La3 Sn1 Te2 (C2/c, monoclinic) was studied in r2SCAN+rVV10, where its DOS at the Fermi level equals 0.37 per eV per atom.

Al2 Ge2 Sr1 (I4/mmm, tetragonal) was studied in DFT-HSE06, where its calculated energy band gap equals 0.00 eV.

Within r2SCAN+rVV10, Ba4Te3S (Pmmm) is found to have a n(Ba 5p) per atom summed over filled states of 6.0, a centre of gravity of the occupied Ba 5p states with respect to the top of the valence band of -12.51 eV, a n(Te 5s) per atom summed over filled states of 1.9, a centre of gravity of the occupied Te 5s states with respect to the top of the valence band of -9.33 eV, a n(Te 5p) per atom summed over filled states of 5.4 and a centre of gravity of the occupied Te 5p states with respect to the top of the valence band of -1.03 eV.

Within DFT-r2SCAN, Ca2 S4 Si1 (P2<sub>1</sub>, monoclinic) is found to have an atomic volume of 22.4 A^3/atom.